Formula  Symmetry  System  Functional  Result
hexagonal Y10Al3Sb3  P-62m  -  r²SCAN  quadrupole coupling size (Sb) 133 MHz; highest NQR line (Sb) 39.3 MHz
hexagonal La2RuIr3  P63/mmc  -  r²SCAN  permittivity at 633 nm (ε1) -3.1; permittivity at 633 nm (ε2) 33
Hf2BN  Cmcm  -  r²SCAN  field gradient Vzz (B) -0.62 ×10²¹ V/m²; field gradient's asymmetry (B) 0.59; quadrupole coupling size (B) 0.613 MHz; highest NQR line (B) 0.324 MHz; field gradient Vzz (N) -1.61 ×10²¹ V/m²; field gradient's asymmetry (N) 0.33
SrCaCe2As4  P2/m  -  r2SCAN+rVV10 shifted to the HSE06 gap  refractive index at long wavelengths 3.67; electronic permittivity 13.5; refractive index at 589 nm 3.19; birefringence at long wavelengths 0.419; birefringence at 589 nm 0.291; onset of direct absorption at 1 per μm 1.20 eV
ZrIr4Zn2Ga  P4/mmm  -  r²SCAN  states at Fermi level with spin-orbit coupling 0.19 per eV per atom
tetragonal CsInSnBr4  I4mm  119Sn Mössbauer spectrum  r2SCAN+rVV10  isomer shift against CaSnO3 or SnO2 (Sn) 3.95 mm/s; quadrupole splitting (Sn) 0.17 mm/s; field gradient Vzz (Sn) -2.01 ×10²¹ V/m²; field gradient's asymmetry (Sn) 0.00
tetragonal SrZn2Al6  P4/mmm  -  r²SCAN  nearest neighbours (Zn–Zn) 2.61 Å; nearest neighbours (Zn–Al) 2.63 Å; nearest neighbours (Al–Al) 2.85 Å; nearest neighbours (Sr–Zn) 3.18 Å
monoclinic Y6As3TeSe2  C2/m  -  r2SCAN+rVV10  volume 25.0 Å³ per atom
tetragonal Pt2ZnAl  P4/mmm  -  r²SCAN  field gradient Vzz (Zn) -2.51 ×10²¹ V/m²; field gradient's asymmetry (Zn) 0.00; quadrupole coupling size (Zn) 7.40 MHz; highest NQR line (Zn) 2.22 MHz; field gradient Vzz (Al) -0.82 ×10²¹ V/m²; field gradient's asymmetry (Al) 0.00
rhombohedral Na4LiBr5  R-3m  -  r2SCAN+rVV10  electron density of states mass 0.33 m_e; effective density of conduction states at 300 K 4.9e+18 per cm³; distance to the next conduction band 0.66 eV; hole mass 3.3 m_e; hole density of states mass 7.4 m_e; effective density of valence states at 300 K 5.1e+20 per cm³
monoclinic PS  P21/c  -  r2SCAN+rVV10  bulk over shear modulus 1.83; longitudinal sound speed 3.38 km/s; transverse sound speed 1.90 km/s; mean sound speed 2.11 km/s; Debye temperature 218 K; minimum lattice thermal conductivity 0.48 W/(m K)
monoclinic Sr2HfNbO6  C2/m  -  r²SCAN  quadrupole coupling size (Hf) 240 MHz; highest NQR line (Hf) 50.7 MHz; field gradient Vzz (Nb) 0.86 ×10²¹ V/m²; field gradient's asymmetry (Nb) 0.09; quadrupole coupling size (Nb) 6.65 MHz; highest NQR line (Nb) 1.11 MHz